Calculated properties

low-density non-crystalline InGaZnO4 (mass density 4.75 g/cm³), In atom (neighbours O at 2.09, 2.19, 2.21, 2.32, 2.34 and 2.37 Å; nearest metal Ga at 3.02 Å; 4.75 Å from the defect) at an O vacancy holding one H (charge 0; as H on metal; the missing O was bonded to 2 In, 1 Ga and 1 Zn; nearest metals In at 1.9 Å, In at 2.5 Å, Zn at 2.6 Å, Ga at 2.9 Å and Zn at 3.4 Å) | HSE06 on r2SCAN geometries (remark: a learned potential made the glass; it may ionize in a larger cell; this form is never the stable one in HSE06) | atomic s spin population ρs in the PAW sphere 0.008 electrons | p contribution to the atom's net spin in its projector augmented-wave (PAW) sphere 0.001 electrons | local d spin magnetization in the PAW sphere 0.000 electrons